Simulation summary

r²SCANh run on CaAl2O4 (P21/m) finished: calculated energy gap = 6.63 eV